Relaxed structures from a DFT study of the gas-phase protolysis Ti(NH2)Cl3 + NH3 → Ti(NH2)2Cl2 + HCl

They can include metastable forms and fragments. Learned potentials proposed many of the starting structures.

A free molecule (3 Cl, 2 H, 1 N and 1 Ti atoms, singlet), relaxed in ωB97X-D3(BJ):
7
pbc="F F F"
Ti 0.231 0.608 0.116
Cl 0.267 0.912 2.274
Cl -1.05 2.006 -0.951
Cl 2.279 0.717 -0.65
N -0.444 -1.067 -0.194
H -0.242 -1.875 0.382
H -1.042 -1.301 -0.978

The reactants' complex (3 Cl, 5 H, 2 N and 1 Ti atoms, singlet), relaxed in ωB97X-D3(BJ):
11
pbc="F F F"
Ti -0.036 -0.398 -0.108
Cl -0.457 -0.508 2.084
Cl -1.2 0.605 -1.733
Cl 2.124 -0.614 -0.578
N -0.734 -2.075 -0.466
H -1.133 -2.347 -1.355
H -0.806 -2.816 0.221
N 0.495 1.785 0.423
H 0.887 2.256 -0.387
H -0.321 2.307 0.728
H 1.181 1.804 1.171
